Relaxed structures from a DFT study of C on Si's site near the interface of SiO2 on 4H-SiC(1-100)

They can include metastable forms and reference structures, such as a clean host or a free molecule. Learned potentials proposed many of the starting structures, and made any amorphous part.

A periodic cell (C81H4O69Si111, charge +1, net moment 1 μB), relaxed in r2SCAN:
265
Lattice="12.3112 0 0 0 10.0772 0 -0.1149 0.7693 25.09" pbc="T T T"
C 4.613 7.189 0.147
Si 7.621 5.156 0.17
Si 4.529 5.274 0.166
C 7.772 7.062 0.191
C 1.49 7.18 0.233
H 3.036 10.029 0.173
Si 10.746 5.131 0.338
Si 1.48 5.289 0.306
C 10.743 7.027 0.359
C 6.077 4.573 1.046
Si 6.096 2.689 1.136
Si 3.027 2.78 1.117
C 9.151 4.536 1.122
Si 3.057 7.761 1.128
Si 6.161 7.774 1.06
Si 12.294 2.647 1.155
Si 9.183 2.691 1.224
C 12.299 4.535 1.169
C 3.035 4.674 1.18
Si 9.213 7.765 1.207
Si 12.285 7.763 1.184
C 3.044 9.628 1.197
C 12.233 9.637 1.191
C 6.171 9.653 1.159
C 9.194 9.651 1.178
Si 1.498 0.193 2.041
Si 4.592 0.201 2.022
C 1.528 2.085 2.029
C 4.552 2.098 2.003
Si 7.663 0.188 2.092
Si 10.724 0.185 2.097
C 7.633 2.082 2.07
C 10.742 2.079 2.072
Si 3.042 5.246 2.943
Si 6.109 5.212 2.87
Si 9.177 5.206 2.91
Si 12.279 5.197 2.943
C 3.051 7.135 2.916
C 6.148 7.112 2.852
C 9.205 7.103 2.944
C 12.28 7.098 2.938
Si 1.51 2.702 3.815
Si 4.569 2.705 3.797
Si 7.649 2.701 3.83
Si 10.739 2.699 3.836
C 1.507 4.592 3.837
C 4.583 4.595 3.801
C 7.642 4.589 3.799
C 10.723 4.587 3.814
Si 1.507 7.744 3.822
Si 4.599 7.748 3.783
Si 7.66 7.732 3.814
Si 10.745 7.729 3.839
C 1.496 9.631 3.821
C 4.594 9.636 3.804
C 7.667 9.619 3.848
C 10.732 9.617 3.855
Si 3.044 0.18 4.699
Si 6.121 0.182 4.711
Si 9.2 0.177 4.739
Si 12.276 0.18 4.726
C 3.041 2.075 4.699
C 6.11 2.074 4.694
C 9.197 2.074 4.722
C 12.278 2.077 4.713
Si 1.497 5.22 5.612
Si 4.582 5.22 5.579
Si 7.653 5.218 5.584
Si 10.729 5.218 5.595
C 1.497 7.114 5.602
C 4.591 7.117 5.569
C 7.663 7.11 5.589
C 10.736 7.109 5.609
Si 3.036 2.697 6.472
Si 6.118 2.696 6.463
Si 9.202 2.697 6.498
Si 12.27 2.7 6.489
C 3.043 4.587 6.489
C 6.113 4.583 6.462
C 9.197 4.587 6.484
C 12.26 4.589 6.499
Si 3.045 7.735 6.472
Si 6.127 7.737 6.472
Si 9.199 7.736 6.494
Si 12.267 7.736 6.505
C 3.041 9.624 6.479
C 6.126 9.623 6.484
C 9.206 9.623 6.512
C 12.272 9.623 6.503
C 4.582 2.068 7.331
C 1.49 2.072 7.364
C 7.657 2.069 7.364
C 10.743 2.08 7.408
Si 1.5 10.255 7.378
Si 4.583 10.251 7.358
Si 7.662 10.254 7.38
Si 10.743 10.257 7.405
Si 6.111 5.213 8.23
C 3.038 7.108 8.248
C 6.135 7.106 8.243
Si 3.041 5.213 8.274
Si 9.199 5.217 8.264
Si 12.251 5.217 8.283
C 9.198 7.11 8.274
C 12.251 7.11 8.296
Si 1.481 2.689 9.135
Si 4.584 2.689 9.086
Si 7.654 2.692 9.134
C 7.644 4.58 9.096
Si 1.497 7.734 9.148
Si 4.594 7.718 9.119
C 4.59 9.604 9.127
Si 10.747 2.704 9.199
C 1.478 4.578 9.151
C 4.596 4.576 9.158
C 10.717 4.597 9.217
Si 7.662 7.736 9.157
Si 10.709 7.738 9.2
C 1.494 9.621 9.159
C 7.673 9.621 9.161
C 10.747 9.627 9.193
C 3.045 2.037 9.926
C 6.101 2.051 9.977
C 9.191 2.069 10.045
Si 3.055 10.218 10.014
Si 6.119 10.242 10.015
C -0.02 2.09 10.125
Si -0.026 10.264 10.092
Si 9.208 10.263 10.057
Si 7.638 5.215 10.839
Si 1.472 5.226 10.918
C 1.491 7.117 10.921
C 4.614 7.095 10.869
C 7.662 7.112 10.949
Si 4.626 5.21 10.963
Si 10.705 5.239 11.026
C 10.673 7.138 11.04
Si 3.033 2.692 11.626
Si 6.055 2.651 11.734
C 3.023 4.578 11.745
Si 9.204 2.662 11.823
C 6.197 4.529 11.842
C 9.106 4.545 11.789
Si 3.089 7.684 11.759
Si 6.096 7.725 11.843
Si -0.038 7.755 11.819
C 3.072 9.558 11.793
C 6.132 9.647 11.805
Si -0.015 2.746 11.947
C 12.252 4.641 11.939
Si 9.115 7.82 11.883
C -0.018 9.617 11.89
C 9.216 9.674 11.869
C 4.509 2.077 12.611
C 1.615 2.043 12.672
C 7.599 2.082 12.681
C 10.734 2.066 12.747
Si 1.576 10.216 12.692
Si 4.577 10.256 12.684
Si 7.643 10.269 12.681
Si 10.78 10.272 12.81
O 8.679 5.047 13.121
O 3.208 6.927 13.213
O 12.241 7.107 13.324
Si 2.979 5.335 13.45
O 6.133 7.318 13.368
Si 7.138 4.51 13.504
Si 0.079 5.508 13.624
O 8.864 7.657 13.679
H 10.667 2.462 13.771
O 7.354 2.885 13.874
O 2.132 2.496 13.978
H 4.613 9.818 14.094
Si 3.773 2.781 14.15
O 1.554 5.218 14.199
O 7.727 9.551 14.24
O 1.748 9.731 14.223
O 3.996 4.411 14.322
O 10.812 9.734 14.369
C 8.209 8.378 14.515
O 6.58 5.106 14.845
O 11.375 5.135 14.821
O 4.27 2.13 15.518
O 2.926 7.795 15.721
O 8.06 7.971 15.734
Si 1.864 9.026 15.669
Si 11.336 9.462 15.895
O 0.344 8.524 15.982
Si 11.409 4.776 16.4
Si 6.17 5.196 16.387
O 11.054 3.204 16.527
O 5.204 6.486 16.542
O 11.739 0.762 16.592
O 2.37 10.144 16.741
O 10.156 8.833 16.785
Si 4.082 7.586 16.854
Si 4.273 2.894 16.951
O 5.57 3.835 17.029
O 3.042 3.934 17.095
O 0.551 5.024 17.103
O 7.572 5.318 17.125
O 4.708 9.085 17.149
O 10.257 5.595 17.165
Si 8.671 8.483 17.27
Si 11.797 2.098 17.441
O 1.01 2.529 17.738
Si 3.649 10.202 17.75
Si 1.62 4.028 17.832
O 7.822 9.721 17.912
O 4.228 1.628 17.968
Si 8.868 5.603 17.988
O 3.272 7.161 18.201
O 8.668 7.221 18.294
O 11.092 2.023 18.883
O 8.905 4.431 19.126
O 3.203 9.64 19.206
O 1.881 4.441 19.369
Si 8.019 10.255 19.483
Si 3.328 8.053 19.555
O 9.58 9.803 19.624
O 7.906 1.834 19.754
O 4.801 7.792 20.163
Si 8.587 3.296 20.28
O 2.063 7.639 20.447
O 11.671 8.166 20.351
O 6.997 9.35 20.419
Si 11.319 2.155 20.484
Si 1.233 4.366 20.847
Si 10.665 9.393 20.751
O 0.247 3.085 20.92
O 9.953 2.836 21.02
Si 6.112 8.097 21.049
O 11.532 0.654 21.067
O 0.388 5.745 21.06
Si 0.6 7.355 21.062
O 6.954 6.712 21.216
O 7.806 4.204 21.411
O 2.442 4.147 21.936
O 9.659 9.002 21.949
Si 7.803 5.667 22.14
O 9.247 6.439 22.342
O 5.522 8.372 22.527
O 0.606 7.904 22.573
Si 9.371 7.901 23.056
O 2.94 8.949 23.104
Si 2.743 4.505 23.483
Si 1.409 8.791 23.637
Si 4.479 8.932 23.604
O 4.094 5.417 23.748
O 7.308 5.48 23.689
O 0.775 10.306 23.687
O 4.951 10.502 23.745
O 7.642 0.893 23.856
O 10.492 0.868 23.888
O 1.456 5.419 23.898
O 8.004 8.249 23.913
H 10.691 5.49 24.016
O 10.637 8.141 24.053
Si 11.983 1.037 24.559
Si 6.167 1.118 24.552
Si 9.067 1.203 24.595
O 2.857 3.258 24.562
O 5.962 2.727 24.746
O -0.097 2.656 24.764
O 9.075 2.824 24.812

A periodic cell (C81H4O69Si111, charge +1, net moment 1 μB), relaxed in HSE06:
265
Lattice="12.3112 0 0 0 10.0772 0 -0.1149 0.7693 25.09" pbc="T T T"
Si 7.633 5.168 0.194
Si 4.538 5.276 0.177
C 7.774 7.072 0.214
C 4.623 7.191 0.16
H 3.055 10.028 0.192
Si 1.492 5.293 0.329
C 1.505 7.183 0.252
Si 10.762 5.145 0.36
C 10.753 7.039 0.369
Si 3.041 2.783 1.129
C 9.164 4.54 1.137
C 6.086 4.574 1.062
Si 3.074 7.759 1.138
Si 6.179 7.768 1.066
Si -0.001 2.647 1.173
Si 6.112 2.69 1.153
Si 9.2 2.695 1.242
C 0.002 4.535 1.188
C 3.049 4.676 1.194
Si 9.228 7.754 1.21
Si 12.294 7.758 1.19
C 3.061 9.627 1.214
C 12.25 9.637 1.211
C 6.183 9.652 1.179
C 9.207 9.65 1.2
Si 4.61 0.2 2.035
C 1.546 2.084 2.042
C 4.565 2.099 2.016
Si 1.516 0.192 2.053
Si 7.68 0.187 2.104
Si 10.739 0.183 2.109
C 7.648 2.083 2.083
C 10.758 2.078 2.086
Si 6.126 5.213 2.88
Si 9.196 5.208 2.921
C 3.075 7.134 2.927
C 6.166 7.112 2.865
Si -0.011 5.197 2.956
Si 3.064 5.247 2.955
C -0.008 7.098 2.952
C 9.225 7.103 2.961
Si 1.533 2.702 3.822
Si 4.588 2.705 3.805
Si 7.668 2.702 3.838
Si 10.759 2.699 3.842
C 1.531 4.592 3.85
C 4.604 4.596 3.815
C 7.66 4.59 3.809
C 10.744 4.586 3.824
Si 1.535 7.742 3.826
Si 4.624 7.748 3.79
Si 7.681 7.73 3.817
Si 10.766 7.727 3.842
C 1.52 9.63 3.834
C 4.614 9.636 3.819
C 7.686 9.618 3.861
C 10.754 9.616 3.866
Si -0.012 0.18 4.726
Si 3.068 0.179 4.706
Si 6.142 0.182 4.716
Si 9.221 0.176 4.739
C -0.011 2.076 4.716
C 3.063 2.075 4.71
C 6.13 2.075 4.702
C 9.217 2.073 4.726
Si 1.528 5.22 5.618
Si 4.609 5.221 5.587
Si 7.677 5.22 5.587
Si 10.757 5.218 5.597
C 1.54 7.114 5.612
C 4.621 7.117 5.582
C 7.686 7.111 5.598
C 10.767 7.109 5.618
Si -0.015 2.699 6.483
Si 3.063 2.699 6.475
Si 6.143 2.697 6.465
Si 9.228 2.698 6.493
C -0.022 4.588 6.499
C 3.075 4.591 6.503
C 6.14 4.585 6.473
C 9.223 4.587 6.484
Si -0.003 7.735 6.494
Si 3.086 7.735 6.488
Si 6.154 7.738 6.478
Si 9.225 7.735 6.489
C -0.01 9.623 6.504
C 3.069 9.624 6.491
C 6.151 9.625 6.495
C 9.231 9.623 6.513
C 4.609 2.072 7.34
C 1.517 2.072 7.361
C 7.683 2.071 7.364
C 10.768 2.079 7.398
Si 1.528 10.256 7.375
Si 4.609 10.254 7.362
Si 7.691 10.256 7.374
Si 10.77 10.26 7.393
Si 6.143 5.214 8.235
Si -0.024 5.215 8.273
Si 3.078 5.215 8.285
Si 9.232 5.216 8.256
C 0.001 7.109 8.273
C 3.097 7.11 8.287
C 6.168 7.108 8.258
C 9.23 7.111 8.274
Si 1.51 2.69 9.123
Si 4.614 2.699 9.087
Si 7.686 2.696 9.126
C 7.68 4.585 9.098
Si 10.773 7.736 9.146
C 4.62 9.608 9.14
Si 10.777 2.699 9.179
C 1.513 4.58 9.152
C 4.632 4.59 9.18
C 10.749 4.587 9.203
Si 1.543 7.734 9.151
Si 4.655 7.727 9.16
Si 7.694 7.738 9.152
C 1.525 9.62 9.158
C 7.701 9.622 9.161
C 10.777 9.628 9.179
C 3.074 2.039 9.918
C 6.133 2.061 9.975
C 9.219 2.069 10.036
Si 3.078 10.22 10.014
Si 6.15 10.262 9.993
Si 9.239 10.258 10.048
C 0.009 2.088 10.103
Si 0.002 10.263 10.077
Si 7.668 5.212 10.835
Si 1.506 5.227 10.914
C 1.557 7.117 10.931
C 10.775 7.128 10.921
Si 4.674 5.207 10.989
Si 10.752 5.24 10.993
C 4.72 7.112 10.982
C 7.703 7.118 10.97
Si 3.052 2.694 11.609
Si 6.091 2.657 11.726
C 3.056 4.582 11.747
Si 9.238 2.683 11.802
C 6.238 4.53 11.849
C 9.14 4.578 11.794
Si 0.002 7.748 11.791
Si 3.134 7.687 11.792
Si 6.233 7.846 11.846
Si 9.265 7.762 11.797
C 3.093 9.559 11.805
C 6.16 9.686 11.787
Si 0.012 2.746 11.91
C -0.026 4.641 11.92
C 0 9.613 11.87
C 9.242 9.656 11.877
C 1.63 2.039 12.648
C 4.531 2.089 12.601
C 7.641 2.099 12.667
C 10.763 2.083 12.701
Si 1.577 10.211 12.692
Si 4.59 10.287 12.659
Si 7.675 10.3 12.666
Si 10.799 10.292 12.775
O 8.71 5.049 13.124
O 3.309 6.912 13.245
O -0.047 7.096 13.29
O 9.271 7.455 13.413
Si 7.176 4.472 13.498
Si 2.986 5.324 13.453
Si 0.08 5.504 13.609
H 10.706 2.457 13.732
O 6.523 7.708 13.68
O 2.122 2.51 13.932
O 7.411 2.871 13.874
Si 3.754 2.769 14.131
H 4.651 9.824 14.063
O 1.559 5.239 14.184
O 7.574 9.626 14.242
O 1.702 9.698 14.223
O 3.981 4.388 14.337
O 10.82 9.873 14.346
C 7.16 8.437 14.531
O 6.515 5.134 14.765
O 11.38 5.098 14.799
O 4.192 2.065 15.488
O 7.349 8.03 15.734
Si 1.703 9 15.679
O 2.712 7.724 15.766
Si 11.109 9.438 15.875
O 0.162 8.565 15.98
Si 6.045 5.15 16.311
O 10.958 3.122 16.447
Si 11.315 4.701 16.368
O 5.03 6.409 16.438
O 9.788 8.694 16.424
O 11.352 0.621 16.835
Si 3.927 7.51 16.834
O 2.244 10.097 16.751
Si 4.17 2.823 16.923
O 5.445 3.792 16.943
O 2.913 3.814 17.105
O 0.429 4.917 17.134
O 7.441 5.228 17.061
O 10.129 5.508 17.102
Si 8.369 8.466 17.125
O 4.578 9.009 17.062
Si 11.616 2.051 17.468
O 0.867 2.402 17.68
Si 3.559 10.137 17.712
Si 1.487 3.893 17.841
O 4.17 1.549 17.923
Si 8.733 5.562 17.914
O 7.71 9.738 17.894
O 8.473 7.191 18.125
O 3.229 7.091 18.232
O 10.976 2.199 18.93
O 8.773 4.444 19.103
O 3.171 9.589 19.18
O 1.756 4.295 19.377
Si 7.963 10.252 19.469
Si 3.303 8.015 19.566
O 9.516 9.772 19.599
O 7.854 1.832 19.745
O 4.78 7.771 20.157
Si 8.495 3.315 20.28
O 11.651 8.193 20.375
O 6.946 9.353 20.404
Si 11.216 2.214 20.533
O 2.038 7.638 20.459
Si 10.605 9.399 20.743
Si 1.169 4.348 20.884
O 11.433 0.688 21.031
O 0.143 3.107 21.037
O 0.37 5.758 21.049
O 9.844 2.881 21.062
Si 0.576 7.368 21.08
Si 6.078 8.102 21.054
O 6.93 6.731 21.235
O 7.722 4.231 21.407
O 2.404 4.155 21.95
O 9.624 8.996 21.952
Si 7.772 5.683 22.161
O 9.22 6.443 22.354
O 5.483 8.392 22.517
O 0.619 7.905 22.588
Si 9.356 7.904 23.08
O 2.938 8.976 23.134
Si 2.736 4.511 23.497
Si 4.476 8.946 23.627
O 7.3 5.491 23.714
Si 1.41 8.794 23.659
O 0.768 10.303 23.701
O 4.089 5.419 23.76
O 4.968 10.506 23.77
O 7.656 0.9 23.885
O 10.501 0.872 23.916
O 1.458 5.425 23.922
O 7.99 8.242 23.931
H 10.7 5.498 24.04
O 10.634 8.123 24.055
Si 11.99 1.038 24.584
Si 6.183 1.12 24.577
Si 9.079 1.207 24.624
O 2.861 3.267 24.574
O -0.083 2.653 24.787
O 5.974 2.726 24.768
O 9.09 2.826 24.834

A periodic cell (C81H4O69Si111), relaxed in HSE06:
265
Lattice="12.3112 0 0 0 10.0772 0 -0.1149 0.7693 25.09" pbc="T T T"
Si 7.625 5.163 0.187
Si 4.529 5.278 0.181
C 7.767 7.069 0.209
C 4.618 7.194 0.153
H 3.046 10.033 0.194
Si 1.484 5.297 0.335
C 1.499 7.186 0.251
Si 10.753 5.147 0.365
C 10.745 7.04 0.366
Si 3.032 2.787 1.139
C 9.155 4.542 1.14
C 6.078 4.577 1.062
Si 3.067 7.763 1.138
Si 6.172 7.769 1.066
Si 6.102 2.692 1.158
Si 9.191 2.697 1.246
Si 12.301 2.65 1.179
C 12.304 4.538 1.193
C 3.04 4.681 1.2
Si 9.219 7.755 1.21
Si 12.285 7.761 1.191
C 3.052 9.631 1.216
C 12.242 9.64 1.213
C 6.175 9.654 1.182
C 9.199 9.652 1.202
Si 4.601 0.203 2.041
C 1.535 2.089 2.049
C 4.556 2.103 2.021
Si 1.507 0.195 2.06
Si 7.672 0.19 2.109
Si 10.73 0.186 2.114
C 7.639 2.087 2.086
C 10.749 2.082 2.091
Si 6.116 5.218 2.884
Si 9.185 5.213 2.926
C 3.062 7.141 2.931
C 6.155 7.118 2.867
Si 12.288 5.203 2.963
Si 3.052 5.254 2.962
C 9.215 7.109 2.962
C 12.291 7.104 2.954
Si 1.52 2.709 3.831
Si 4.577 2.711 3.812
Si 7.658 2.708 3.844
Si 10.748 2.705 3.85
C 4.592 4.603 3.818
C 7.649 4.596 3.813
C 10.733 4.593 3.829
Si 1.52 7.749 3.837
Si 7.67 7.736 3.825
Si 10.755 7.733 3.85
Si 4.611 7.754 3.797
C 1.507 9.637 3.838
C 4.603 9.642 3.821
C 1.518 4.6 3.856
C 7.675 9.625 3.864
C 10.743 9.622 3.87
Si 3.056 0.186 4.713
Si 6.131 0.189 4.722
Si 9.21 0.183 4.747
Si 12.287 0.186 4.736
C 3.051 2.083 4.713
C 6.118 2.082 4.704
C 9.206 2.081 4.731
C 12.288 2.084 4.724
Si 1.512 5.229 5.63
Si 4.595 5.23 5.594
Si 7.664 5.228 5.596
Si 10.742 5.228 5.607
C 1.518 7.124 5.626
C 4.605 7.126 5.587
C 7.674 7.12 5.603
C 10.752 7.118 5.624
Si -0.03 2.71 6.495
Si 3.049 2.708 6.483
Si 6.13 2.707 6.471
Si 9.214 2.708 6.503
C 3.059 4.6 6.507
C 6.125 4.595 6.475
C 9.21 4.598 6.491
C 12.273 4.6 6.51
Si -0.027 7.745 6.52
Si 3.068 7.744 6.5
Si 6.14 7.747 6.488
Si 9.213 7.746 6.504
C -0.024 9.633 6.511
C 3.054 9.633 6.492
C 6.138 9.635 6.494
C 9.219 9.634 6.516
C 4.595 2.08 7.339
C 1.503 2.082 7.367
C 7.669 2.082 7.364
C 10.755 2.091 7.407
Si 1.514 10.265 7.385
Si 4.596 10.262 7.367
Si 7.677 10.266 7.382
Si 10.757 10.268 7.406
Si 6.127 5.228 8.242
Si 3.061 5.226 8.294
Si 9.215 5.232 8.269
Si 12.266 5.23 8.293
C -0.036 7.123 8.31
C 3.075 7.121 8.293
C 6.152 7.12 8.26
C 9.215 7.124 8.283
Si 1.494 2.701 9.134
Si 4.6 2.709 9.091
Si 7.669 2.712 9.13
C 7.663 4.6 9.099
C 4.606 9.618 9.134
Si 10.758 2.718 9.194
C 1.495 4.591 9.158
C 4.614 4.6 9.177
C 10.731 4.611 9.22
Si 1.521 7.746 9.168
Si 4.639 7.735 9.172
Si 7.682 7.752 9.168
Si 10.727 7.752 9.21
C 1.511 9.633 9.163
C 7.689 9.637 9.154
C 10.763 9.641 9.186
C 3.059 2.049 9.919
C 6.117 2.071 9.967
C 9.201 2.087 10.029
Si 3.069 10.23 10.016
Si 6.138 10.268 10
C -0.008 2.101 10.111
Si -0.013 10.274 10.087
Si 9.224 10.28 10.05
Si 7.655 5.235 10.843
Si 1.487 5.238 10.924
C 1.525 7.129 10.945
Si 4.659 5.221 10.991
Si 10.715 5.258 11.029
C 4.698 7.119 10.977
C 7.689 7.137 10.957
C 10.695 7.155 11.035
Si 3.042 2.702 11.616
Si 6.078 2.664 11.723
C 3.039 4.59 11.747
Si 9.213 2.684 11.804
C 6.218 4.537 11.836
C 9.118 4.565 11.791
Si 3.122 7.697 11.79
Si -0.028 7.765 11.82
C 3.086 9.57 11.798
C 6.15 9.694 11.768
C 9.233 9.707 11.837
Si -0.006 2.757 11.924
C -0.044 4.653 11.93
Si 6.225 7.833 11.889
Si 9.145 7.841 11.922
C -0.006 9.629 11.878
C 4.518 2.096 12.6
C 1.618 2.051 12.654
C 7.615 2.109 12.669
C 10.745 2.094 12.71
Si 1.58 10.224 12.689
Si 4.599 10.285 12.658
Si 7.664 10.311 12.68
Si 10.781 10.303 12.777
O 8.686 5 13.128
O 3.286 6.92 13.24
O 12.231 7.109 13.32
Si 7.149 4.471 13.491
Si 2.978 5.333 13.452
O 6.555 7.633 13.547
Si 0.073 5.512 13.617
O 8.839 7.677 13.586
H 10.682 2.473 13.739
O 2.115 2.516 13.94
O 7.345 2.867 13.878
Si 3.751 2.774 14.135
H 4.647 9.827 14.06
O 1.551 5.253 14.188
C 7.69 8.186 14.215
O 7.651 9.578 14.158
O 1.749 9.716 14.217
O 3.96 4.395 14.342
O 10.872 9.851 14.342
O 6.46 5.13 14.742
O 11.383 5.098 14.81
O 4.194 2.081 15.497
O 7.654 7.858 15.565
O 2.837 7.753 15.738
Si 1.793 9.004 15.664
Si 11.204 9.409 15.864
O 0.264 8.539 15.959
Si 6.105 5.144 16.307
O 11.036 3.1 16.435
Si 11.368 4.684 16.374
O 5.134 6.424 16.526
O 9.949 8.648 16.494
O 2.316 10.1 16.748
O 11.485 0.607 16.799
Si 4.016 7.53 16.845
Si 4.213 2.832 16.933
O 5.485 3.798 16.958
O 7.55 5.116 16.967
Si 8.437 8.369 16.972
O 2.967 3.832 17.141
O 0.49 4.911 17.122
O 4.652 9.023 17.12
O 10.21 5.47 17.154
Si 11.689 2.028 17.456
O 0.928 2.404 17.713
Si 3.613 10.146 17.731
O 7.777 9.649 17.797
O 4.215 1.56 17.94
Si 1.535 3.9 17.856
Si 8.773 5.525 17.886
O 8.487 7.137 18.065
O 3.235 7.114 18.206
O 11.012 2.157 18.906
O 8.773 4.414 19.091
O 3.19 9.598 19.196
O 1.773 4.309 19.397
Si 7.98 10.186 19.362
Si 3.301 8.014 19.551
O 9.533 9.745 19.575
O 7.863 1.782 19.676
Si 8.488 3.268 20.24
O 4.763 7.737 20.164
O 6.953 9.303 20.324
O 2.03 7.629 20.438
O 11.647 8.169 20.377
Si 11.22 2.183 20.51
Si 10.601 9.378 20.728
Si 1.163 4.336 20.891
O 11.439 0.661 21.026
O 9.837 2.832 21.028
O 0.135 3.094 21.026
Si 6.082 8.084 21.023
O 0.37 5.747 21.071
Si 0.577 7.357 21.076
O 6.917 6.704 21.238
O 7.73 4.195 21.39
O 9.618 8.98 21.941
O 2.39 4.135 21.966
Si 7.771 5.651 22.146
O 9.212 6.427 22.349
O 5.495 8.419 22.489
O 0.627 7.906 22.583
Si 9.346 7.891 23.07
O 2.939 8.977 23.131
Si 2.725 4.507 23.507
Si 4.483 8.946 23.61
O 7.302 5.47 23.708
Si 1.41 8.796 23.656
O 0.765 10.305 23.705
O 4.078 5.416 23.765
O 4.964 10.509 23.771
O 7.65 0.902 23.89
O 10.496 0.871 23.919
O 1.449 5.424 23.93
O 7.983 8.238 23.926
H 10.692 5.496 24.046
O 10.624 8.114 24.05
Si 11.985 1.039 24.587
Si 6.176 1.121 24.581
Si 9.073 1.207 24.628
O 2.852 3.266 24.585
O -0.091 2.655 24.792
O 5.965 2.728 24.772
O 9.085 2.827 24.838
